Relaxed structures from a DFT study of these cases:
- bulk polar (Pca21) Hf0.5Zr0.5O2; ordered alloy, stress-free
- bulk rock-salt TiN; stress-free
- a shorted capacitor of polar (Pca21) Hf0.5Zr0.5O2 (001) between Ti-ended TiN(111) electrodes; 8 cation planes thick, ordered alloy, rock-salt TiN strained to fit the film, abrupt single-domain model

They can include metastable forms, forms that only their symmetry keeps from distorting, and reference structures, such as a clean host or a free molecule. Many lattices were held, and may come from another functional. Learned potentials proposed many of the starting structures, and made any amorphous part.

A periodic stack of film and electrode (24 Hf, 30 N, 96 O, 30 Ti, 10 W and 24 Zr atoms), relaxed in r2SCAN+rVV10 with its third lattice vector free:
214
Lattice="5.2453 0 0 0.0046 15.1053 0 -1.3593 4.0329 30.1375" pbc="T T T"
Hf 5.2 9.873 0.034
Zr 2.58 12.53 0.06
O 0.809 1.476 0.692
O 3.462 5.876 0.66
O 0.831 6.552 0.719
O 3.425 0.778 0.777
O 3.473 10.912 0.772
O 0.833 11.516 0.751
O 4.096 3.447 1.056
O 1.461 3.897 1.068
O 4.11 8.502 1.122
O 1.454 13.928 1.108
O 1.471 8.919 1.226
O 4.13 13.553 1.181
Hf 0.216 2.498 2.437
Zr 2.841 4.865 2.441
Hf 0.244 7.546 2.5
Zr 2.855 9.892 2.533
Hf 0.225 12.57 2.492
Zr 2.847 14.926 2.512
O 4.607 0.83 3.203
O 1.96 1.534 3.159
O 4.607 5.847 3.163
O 1.981 6.554 3.179
O 4.637 10.868 3.214
O 2.002 11.61 3.173
O 3.899 3.485 3.665
O 1.256 3.882 3.673
O 3.927 8.495 3.724
O 3.919 13.541 3.722
O 1.263 13.949 3.705
O 1.282 8.909 3.758
Zr 2.505 2.503 4.993
Hf -0.114 4.84 4.985
Zr 2.511 7.523 5.038
Hf -0.109 9.866 5.037
Zr 2.52 12.561 5.026
Hf -0.108 14.919 5.009
O 3.358 0.776 5.647
O 0.746 1.518 5.695
O 3.376 5.804 5.67
O 0.737 6.54 5.699
O 3.363 10.825 5.673
O 0.738 11.578 5.689
O 4.083 3.464 6.237
O 1.438 3.887 6.242
O 4.086 13.537 6.242
O 1.44 13.946 6.235
O 4.078 8.485 6.28
O 1.433 8.901 6.285
Hf 0.233 2.528 7.528
Zr 2.853 4.851 7.546
Hf 0.22 12.574 7.523
Zr 2.841 14.936 7.525
Hf 0.231 7.535 7.56
Zr 2.853 9.866 7.563
O 1.99 1.561 8.189
O 4.623 5.827 8.226
O 2.001 6.578 8.198
O 4.623 10.855 8.216
O 2.001 11.609 8.155
O 4.633 15.913 8.171
O 3.92 13.549 8.743
O 1.277 13.954 8.742
O 3.932 3.473 8.796
O 1.283 3.9 8.805
O 3.931 8.489 8.823
O 1.288 8.911 8.819
Zr 2.526 12.548 10.024
Hf -0.099 14.933 10.012
Zr 2.501 2.532 10.079
Hf -0.123 4.843 10.092
Zr 2.501 7.525 10.111
Hf -0.12 9.845 10.083
O 3.361 15.887 10.638
O 3.348 5.789 10.723
O 0.716 6.569 10.743
O 3.369 10.825 10.729
O 0.726 11.583 10.666
O 0.745 1.528 10.754
O 4.085 13.552 11.227
O 1.441 13.936 11.225
O 4.064 3.463 11.357
O 1.423 3.903 11.364
O 4.068 8.481 11.374
O 1.417 8.919 11.367
Hf 0.193 12.562 12.488
Zr 2.81 14.948 12.492
Hf 0.246 2.556 12.624
Hf 0.238 7.535 12.649
Zr 2.871 9.842 12.639
Zr 2.859 4.87 12.659
O 1.985 11.598 13.13
O -0.571 5.774 13.23
O 2.044 6.642 13.205
O 4.612 15.926 13.162
O 4.633 10.864 13.281
O 2.005 16.663 13.261
O 3.877 13.58 13.695
O 1.234 13.927 13.696
O 3.954 3.453 13.925
O 1.31 3.919 13.936
O 3.963 8.471 13.935
O 1.308 8.937 13.933
Zr 2.503 12.526 14.962
Hf -0.127 14.95 14.956
Zr 2.501 2.509 15.178
Hf -0.156 4.832 15.184
Zr 2.469 7.552 15.201
Hf -0.127 9.869 15.177
O 3.292 5.753 15.608
O 0.67 6.614 15.655
O 3.329 10.787 15.668
O 0.706 16.682 15.694
O 0.79 11.574 15.783
O 3.426 15.904 15.766
O 4.041 13.447 16.119
O 1.397 14.042 16.123
O 1.359 3.904 16.535
O 4.002 8.487 16.528
O 3.996 3.419 16.559
O 1.339 8.985 16.566
Hf 0.263 12.77 17.447
Zr 2.88 14.718 17.467
Hf 0.33 2.514 17.67
Zr 2.825 4.896 17.695
Hf 0.202 7.525 17.676
Zr 2.946 9.888 17.718
O -0.508 5.625 17.994
O 2.114 6.829 17.995
O -0.761 11.168 18.07
O 2.211 12.779 18.082
O -0.395 14.672 18.088
O 1.858 16.353 18.054
W -0.551 5.533 20.038
W 2.077 6.923 20.038
W -0.63 11.43 20.082
W 2.029 12.981 20.07
W -0.587 14.494 20.069
W 1.976 16.09 20.068
W 1.996 3.97 20.267
W -0.626 8.456 20.265
W 2.015 9.966 20.4
W -0.581 17.559 20.363
N 0.256 12.986 21.334
N 2.879 14.5 21.311
N 0.2 4.077 21.392
N 2.946 5.511 21.365
N 0.338 6.933 21.375
N 2.837 8.362 21.418
N 0.175 10.038 21.435
N 2.923 11.572 21.389
N 0.305 15.922 21.358
N 2.821 17.476 21.393
Ti 3.773 16.022 22.544
Ti 1.104 17.531 22.519
Ti 3.734 3.937 22.588
Ti 1.106 5.445 22.622
Ti 3.742 6.985 22.625
Ti 1.124 8.488 22.632
Ti 3.719 9.985 22.576
Ti 1.122 11.484 22.603
Ti 3.75 12.978 22.642
Ti 1.15 14.515 22.625
N -0.612 14.5 23.749
N 2.014 16.017 23.73
N -0.62 17.535 23.742
N 1.987 3.947 23.757
N -0.633 5.46 23.776
N 1.998 6.97 23.79
N -0.622 8.477 23.789
N 2.004 9.987 23.791
N -0.622 11.48 23.792
N 2.003 12.986 23.773
Ti 0.258 3.955 25.023
Ti 0.285 13.001 25.045
Ti 2.89 14.496 25.03
Ti 0.261 16.028 25.012
Ti 2.86 17.542 24.991
Ti 2.89 5.464 25.059
Ti 0.252 6.961 25.093
Ti 2.872 8.476 25.078
Ti 0.256 9.992 25.066
Ti 2.881 11.503 25.068
N 3.712 3.941 26.222
N 1.11 5.453 26.237
N 1.17 14.516 26.183
N 3.781 16.024 26.161
N 1.108 17.528 26.195
N 3.777 6.983 26.268
N 1.151 8.46 26.314
N 3.737 9.997 26.277
N 1.126 11.489 26.268
N 3.757 12.982 26.255
Ti 2.051 16.009 27.238
Ti 1.906 3.935 27.336
Ti 2.05 6.897 27.342
Ti -0.599 8.506 27.331
Ti -0.571 14.505 27.264
Ti -0.64 17.544 27.272
Ti -0.692 5.449 27.358
Ti 2.015 9.979 27.382
Ti -0.596 11.483 27.405
Ti 1.964 13.014 27.379
O 2.96 14.578 28.44
O 0.344 16.057 28.419
O 0.078 3.868 28.594
O 2.868 5.309 28.586
O 2.769 17.563 28.648
O 0.079 13.075 28.715
Zr 1.189 6.467 30.113
Hf 3.809 8.965 30.124
Zr 1.159 11.544 30.108
Hf 3.738 19.019 30.066

A periodic stack of film and electrode (24 Hf, 30 N, 96 O, 30 Ti, 10 W and 24 Zr atoms), relaxed in r2SCAN+rVV10 with its third lattice vector free:
214
Lattice="5.2453 0 0 0.0046 15.1053 0 0.8683 -0.7477 29.9011" pbc="T T T"
Hf 0.046 10.12 0.022
O 3.46 0.96 0.704
O 0.831 1.609 0.668
O 0.843 6.651 0.732
O 3.528 11.078 0.672
O 3.469 5.964 0.76
O 0.912 11.711 0.845
O 4.182 8.677 1.047
O 4.1 3.592 1.114
O 1.426 4.066 1.108
O 1.535 9.062 1.08
O 4.127 13.655 1.156
O 1.472 14.108 1.153
Zr 2.853 -0.006 2.43
Hf 0.212 2.653 2.399
Zr 2.859 5.005 2.435
Hf 0.234 7.685 2.41
Zr 2.87 10.087 2.394
Hf 0.278 12.756 2.484
O 4.619 0.997 3.213
O 1.978 1.672 3.169
O 4.596 6.058 3.239
O 1.963 6.685 3.195
O 4.622 11.079 3.206
O 2.003 11.724 3.25
O 3.917 3.652 3.691
O 1.253 4.006 3.682
O 3.904 8.71 3.65
O 1.266 9.055 3.663
O 3.929 13.735 3.715
O 1.298 14.108 3.733
Zr 2.55 7.686 4.936
Hf 5.176 10.048 4.944
Hf 5.154 -0.025 4.977
Zr 2.531 2.649 4.955
Hf 5.163 5.004 4.959
Zr 2.559 12.734 4.996
O 3.407 0.961 5.709
O 0.783 1.638 5.737
O 3.421 6.005 5.709
O 0.803 6.666 5.741
O 3.441 11.042 5.718
O 0.799 11.705 5.752
O 4.127 3.643 6.23
O 1.484 4.014 6.226
O 4.146 8.683 6.218
O 1.504 9.05 6.221
O 4.135 13.717 6.264
O 1.484 14.088 6.261
Zr 2.865 -0.019 7.511
Hf 0.242 2.667 7.498
Zr 2.863 5.014 7.486
Hf 0.262 7.708 7.478
Zr 2.879 10.061 7.488
Hf 0.263 12.738 7.514
O 1.995 1.675 8.23
O 2.013 11.75 8.245
O 4.609 1 8.279
O 4.618 6.051 8.257
O 1.989 6.702 8.257
O 4.632 11.067 8.273
O 3.923 3.664 8.753
O 1.284 4.03 8.759
O 3.936 8.698 8.771
O 1.293 9.066 8.775
O 3.935 13.727 8.799
O 1.29 14.103 8.797
Zr 2.556 2.629 10.03
Hf 5.176 5.021 9.997
Zr 2.561 7.702 10.023
Hf 5.173 10.04 10.026
Hf 5.14 -0.033 10.054
Zr 2.546 12.744 10.054
O 0.759 1.661 10.744
O 3.431 0.984 10.848
O 3.447 6.035 10.781
O 0.824 6.663 10.839
O 3.44 11.045 10.795
O 0.808 11.702 10.786
O 4.13 3.677 11.248
O 1.487 4.023 11.288
O 4.159 8.682 11.327
O 1.515 9.051 11.326
O 1.469 14.09 11.327
O 4.11 13.72 11.353
Hf 5.475 2.688 12.509
Zr 2.876 5.019 12.53
Hf 5.546 7.714 12.572
Zr 2.912 10.055 12.578
Hf 5.503 12.715 12.555
Zr 2.84 -0.068 12.681
O 1.924 1.683 13.154
O 2.015 11.73 13.338
O 4.634 6.07 13.38
O 2 6.669 13.407
O 4.669 11.012 13.355
O 4.504 1.136 13.536
O 3.97 3.682 13.729
O 1.347 3.987 13.822
O 1.203 14.096 13.828
O 4.01 8.651 13.882
O 1.385 9.068 13.886
O 4.002 13.586 13.867
Zr 2.63 2.443 14.941
Hf 5.229 4.96 15.03
Hf 5.165 9.997 15.115
Zr 2.468 12.85 15.099
Hf 4.869 -0.06 15.164
Zr 2.573 7.709 15.156
O 1.026 1.347 15.96
O 3.849 11.352 16.025
O 3.952 3.829 16.135
O 1.286 6.27 16.085
O 3.919 6.343 16.118
O 1.203 11.378 16.074
O 1.343 3.738 16.349
O 1.026 13.85 16.327
O 1.259 8.84 16.413
O 3.929 8.852 16.409
O 3.792 1.362 16.456
O 3.758 13.82 16.578
Zr 2.281 0.145 17.216
Hf 5.166 2.717 17.421
Zr 2.626 5.063 17.413
Hf 5.251 7.44 17.367
Hf 5.139 12.403 17.406
Zr 2.592 10.151 17.532
O 0.881 1.347 18.674
O 3.424 3.042 18.653
O 0.8 10.805 18.664
O 3.462 12.039 18.686
O 0.764 13.612 18.865
O 3.348 0.015 18.955
Ti 4.272 4.557 19.923
Ti 1.718 3.056 19.971
Ti 1.629 6.11 19.967
Ti 4.221 7.578 20.044
Ti 1.589 9.156 20.039
Ti 4.278 10.579 20.007
Ti 1.584 0.01 20.14
Ti 4.245 1.549 20.057
Ti 1.671 12.112 20.081
Ti 4.246 13.623 20.117
N 2.506 1.554 21.144
N 5.146 3.041 21.106
N 2.515 4.572 21.095
N 5.12 6.09 21.058
N 2.468 7.615 21.055
N 5.102 9.099 21.129
N 5.1 0.029 21.207
N 2.529 10.61 21.172
N 5.143 12.11 21.158
N 2.501 13.619 21.212
Ti 0.723 4.571 22.223
Ti 3.375 0.05 22.347
Ti 3.369 3.072 22.334
Ti 3.363 6.072 22.292
Ti 0.757 7.581 22.278
Ti 3.362 9.089 22.326
Ti 0.761 1.551 22.353
Ti 0.742 10.62 22.368
Ti 3.408 12.125 22.385
Ti 0.769 13.605 22.395
N 4.258 4.569 23.537
N 1.624 6.076 23.533
N 1.635 0.054 23.612
N 4.249 1.561 23.594
N 1.625 3.067 23.563
N 4.25 7.589 23.563
N 1.639 9.09 23.598
N 4.255 10.608 23.619
N 1.628 12.112 23.631
N 4.253 13.617 23.634
Ti 5.181 3.076 24.747
Ti 5.164 6.061 24.654
Ti 5.131 9.107 24.747
Ti 5.1 0.011 24.751
Ti 2.448 4.549 24.757
Ti 2.499 7.619 24.801
Ti 2.508 10.662 24.789
Ti 2.478 13.649 24.798
Ti 2.522 1.507 24.853
Ti 5.151 12.074 24.934
N 3.352 6.059 25.83
N 3.512 -0.118 26.022
N 5.947 1.649 25.996
N 3.391 3.163 25.955
N 5.834 4.601 26.013
N 5.993 7.481 25.968
N 3.481 9.148 25.981
N 0.878 10.393 26.046
N 3.249 12.178 26.081
N 0.764 13.738 26.082
W 1.821 0.355 27.111
W 4.001 1.583 27.119
W 4.111 7.493 27.137
W 4.382 10.791 27.137
W 1.685 3.166 27.249
W 1.71 5.982 27.213
W 1.855 8.728 27.203
W 1.333 12.085 27.208
W 3.894 4.718 27.293
W 4.341 13.461 27.351
O 5.184 9.037 28.144
O 5.252 0.148 28.163
O 4.946 3.164 28.327
O 2.513 10.586 28.274
O 5.125 6.007 28.409
O 2.34 13.635 28.354
Zr 3.345 1.902 29.81
Hf 6.084 4.286 29.813
Zr 3.403 6.822 29.783
Zr 3.483 11.964 29.787
Hf 5.994 14.277 29.858
